## Cu₄SnN₄ (#215)
PET-OMat-S (machine-learned potential) results
B_0: 142 GPa

## Al4PN3 (Cm)
DFT (PBEsol) results
remark: doubtful: the gap is so narrow that the bands may be inverted
CBM effective mass: 0.26 m0

## In₃Ga₂P₃As₂ (#44)
SevenNet-0 (machine-learned potential) results
V/N: 25.2 Å³/atom

## CaSnO₂ (#99)
rev-vdW-DF2 results
ρ: 4.521 g/cm^3
mean nearest-neighbour distance: 2.216 Å
length of lattice vector a: 3.971 Å
unit-cell parameter c: 4.443 Å
mean bond length between the Ca site and its 4 nearest neighbours: 2.264 Å